First-principles data

Task: estimate the r2SCAN on r2SCAN+rVV10 geometries result for a freestanding HfO$_2$ membrane with ($\bar{1}$11) faces and 6 cation layers, derived from the monoclinic P21/c polymorph (2×1 cell, bare, doped with 1 Si for Hf per 87 Å² cell, dopants in the outermost cation layer) (remark: the same calculation in r2SCAN+rVV10 missed its lab check).
Answer: segregation energy from the film's middle (negative if favorable) -1.262 eV per Si

Q: What does r2SCAN give for an O atom (bonded to 1 In and 2 Ga; 2.51 Å from the defect) at an O vacancy (charge 0; the missing O was bonded to 3 In and 1 Ga; nearest metals In at 1.9 Å, In at 2.0 Å, In at 2.5 Å, Ga at 2.5 Å and Ga at 2.9 Å) in InGaZnO$_4$ in the amorphous state (remark: such values missed their lab check; a learned potential made the glass)?
A: The quadrupole coupling C_Q of ¹⁷O is -4.13 MHz and the field-gradient asymmetry η is 0.73.

Q: What does B3LYP-D4/C-PCM give for the first transition state in the aqueous cleavage of the Si-Si bond of Si(OH)3-SiH3 (a cluster model of silicon) by water (4 further explicit waters, in pure water, associative path; at this point: Si-O forms)?
A: The Si-Si distance (bond to the leaving group) is 2.340 Å, the magnitude of the imaginary frequency is 90 cm-1, the Si-O distance (forming bond) is 2.238 Å and the angle between the forming bond and the bond to the leaving group is 79 degrees.

Q: What does r2SCAN + Kubo-Greenwood on PBEsol geometries give for randomly distributed substitutional Ru on Cu sites in cubic Cu in No. 225 (concentration of 2.9 per 100 host sites, no thermal vibrations, isotropic average) (remark: not checked against measurements; over 15% unsure, as the sampled cells differ)?
A: The residual resistivity is 23.2 μΩ cm and the residual resistivity per defect concentration is 8.0 μΩ cm per % of sites.

Q: What does LAK give for ZrTi2Ni9 in R-3m (r2SCAN structure)?
A: The ballistic conductance per area (across the (0001) plane) is 0.187 ×10¹⁵ S/m², the ballistic conductance per area (across the (10-10) plane) is 0.112 ×10¹⁵ S/m², the ballistic conductance per area (across the (11-20) plane) is 0.110 ×10¹⁵ S/m² and the ballistic conductance per area (across the (10-11) plane) is 0.118 ×10¹⁵ S/m².

Q: What does optB88-vdW//rev-vdW-DF2 give for Ni(PF$_3$)$_4$ on the Ni/Si-terminated (111) surface of NiSi at an initial H coverage of 2.6 atoms nm⁻² (surface cell area 1.54 nm²) (remark: the same calculation in rev-vdW-DF2 missed its lab check on clean surfaces)?
A: The adsorption energy (negative if bound) is -0.73 eV and the change in adsorption energy from the clean surface (positive if weaker) is 0.00 eV.

Task: estimate the r2SCAN result for an O atom (bonded to 3 In and 1 Zn; 3.11 Å from the defect) at an O vacancy (charge +2; the missing O was bonded to 3 In and 1 Zn; nearest metals Zn at 1.9 Å, In at 2.3 Å, In at 2.6 Å, In at 2.7 Å and In at 3.2 Å) in amorphous indium-zinc oxide (2:1 In:Zn) (remark: such values missed their lab check; a learned potential made the glass).
Answer: quadrupole coupling C_Q of ¹⁷O -2.45 MHz and field-gradient asymmetry η 0.43

Q: What does r2SCAN+rVV10//rev-vdW-DF2 give for AlH(CH$_3$)Cl on Al/Ir-terminated IrAl(110) (remark: the same calculation in rev-vdW-DF2 missed its lab check on binding energies; a bond is so stretched that an adsorbate may be little more than its pieces)?
A: The harmonic free energy of adsorption at 10 Pa (200 °C) is -2.10 eV, the harmonic free energy of adsorption at 10 Pa (300 °C) is -1.83 eV and the harmonic free energy of adsorption at 10 Pa (400 °C) is -1.57 eV.

Q: What does RPBE//rev-vdW-DF2 give for *BCl$_3$ → *BCl$_2$ + *Cl over Co(0001)?
A: The activation barrier from the adsorbed reactant is 0.08 eV and the energy of the transition state relative to the gas-phase reactant is 0.14 eV.

Task: estimate the rev-vdW-DF2 on r2SCAN+rVV10 geometries result for one H2O molecule in amorphous SiO2 of low density (at one cell's bottleneck, in a ring of 7 Si and 7 O atoms, centred 2.38 Å from the nearest atom of the undisturbed glass, closest contact H to O 1.89 Å) (remark: not checked against measurements; the glass is a bond-switching model; one of the path's saddles is unconfirmed, so the barrier may be too low; a lower path may be missing).
Answer: barrier to permeation (highest point of the easiest path through the glass, relative to the free gas) 0.06 eV and barrier to diffusion (highest point of the easiest path through the glass, relative to the lowest site) 0.53 eV

Q: What does PBE0-D3(BJ) on r2SCAN+rVV10 geometries give for one Ar atom in amorphous HfO2 (remark: not checked against measurements; a learned potential made the glass; in some cells a lower path may be missing)?
A: The barrier to permeation (highest point of the easiest path through the glass, relative to the free gas, median over 5 cells) is 5.35 eV and the barrier to diffusion (highest point of the easiest path through the glass, relative to the lowest site, median over 5 cells) is 3.51 eV.

Task: estimate the transition-state theory on ωB97M-V//r2SCAN+rVV10 with a CCSD(T) cluster correction result for the reaction Cl* + H* → HCl(g) (recombinative desorption; both atoms leave one Si atom) with both atoms from the first of two neighbouring top atoms that aren't dimerised (SiH-Cl and SiH-H) on otherwise H-covered Si(001)-2×1 at ε∥ = +1.5% (2.44 nm² surface cell) (remark: r2SCAN+rVV10 missed its lab check on barriers).
Answer: log10 of the rate constant of crossing the barrier in s⁻¹ (400 °C) -8.0, log10 of the rate constant of crossing the barrier in s⁻¹ (600 °C) -3.0, log10 of the rate constant of crossing the barrier in s⁻¹ (800 °C) 0.2 and log10 of the rate constant of crossing the barrier in s⁻¹ (1000 °C) 2.4

Task: estimate the r2SCAN+rVV10 on rescaled rev-vdW-DF2 geometries result for substitutional Mg on the Si site 3.5 Å below the Ni-terminated δ-Ni$_2$Si(100) surface (lattice parameters b < a < c) (remark: the same calculation in rev-vdW-DF2 missed its lab check on pure metals; the clean slab may be magnetic).
Answer: substitution energy (Mg taken from solid Mg, Si returned to solid Si) 1.62 eV

Q: What does scalar-relativistic CCSD(T) give for an isolated pair of neutral Ca and Tc atoms (lowest electronic state found, relative to the separate atoms) (remark: not checked against measurements)?
A: The interaction energy (0.7 Å apart) is 522.9 eV, the interaction energy (0.8 Å apart) is 308.9 eV, the interaction energy (0.9 Å apart) is 185.6 eV, the interaction energy (1 Å apart) is 115.4 eV, the interaction energy (1.1 Å apart) is 73.43 eV and the interaction energy (1.2 Å apart) is 47.21 eV.

Task: estimate the r2SCAN on HSE06 geometries result for Mn$_{Ga}$ in β-Ga$_2$O$_3$ (charge +1, spin 3/2, on the Ga site with 6 O at a mean 2.00 Å, about Cs symmetry, nucleus: O with 3 Ga at 1.89 to 2.13 Å and 1 Mn at 1.92 Å, 1.92 Å from the atom with the most spin) (remark: in a test radical the isotropic part was over 25% off the all-electron value).
Answer: isotropic ¹⁷O hyperfine coupling a -0.17 MHz and axial ¹⁷O hyperfine coupling b (A∥ = a + 2b) 2.31 MHz

Q: What does HSE06-D3(BJ)//r2SCAN+rVV10 give for the reaction H* + H* → H2(g) (recombinative desorption; both atoms leave one Ge atom) with both atoms from the first of two neighbouring top atoms that aren't dimerised (GeH-H and GeH-H) on H-terminated Ge(001)-(2×1) under +1.5% in-plane strain (2.64 nm² surface cell) (remark: not checked against measurements; includes a rearrangement after desorption)?
A: The desorption energy of the gaseous product is -0.02 eV.